Simulation summary

(3-1-21)-oriented As5Lu3O12 surface in R3; r2SCAN; surface energy γ: 0.75 J/m2
(113)-oriented BiCo2SnTiV surface in P-4m2, without spin polarization; r2SCAN; surface energy γ: 1.87 J/m2
(001)-oriented AgNb3O28ReY11 surface in P1; r2SCAN; surface energy γ: 1.06 J/m2
RbTaTeO6 in Imma, (011) surface; r2SCAN (remark: may be polar); surface energy γ: 1.51 J/m2
(010)-oriented HgMgO6Si2 surface in C2/c; r2SCAN; surface energy γ: 0.55 J/m2
Y12BiTa3O28 in P2, (10-1) surface; r2SCAN; surface energy γ: 0.97 J/m2
(0001)-oriented Ge3MnNi4O12 surface in R-3; r²SCAN+U; surface energy γ: 1.05 J/m2
(021)-oriented FePd13 surface in C2/m; r2SCAN; surface energy γ: 1.62 J/m2
(001)-oriented CaRh3Si2 surface in Imma; r2SCAN; surface energy γ: 1.92 J/m2
(02-21)-oriented V2W surface in P-3m1; r2SCAN; surface energy γ: 3.04 J/m2
(0001)-oriented AlMg2O6Sb surface in R3; r2SCAN; surface energy γ: 1.11 J/m2
Tl2WO4 in P212121, (210) surface; r²SCAN+rVV10 (remark: perhaps lowered by a distortion); surface energy γ: 0.36 J/m2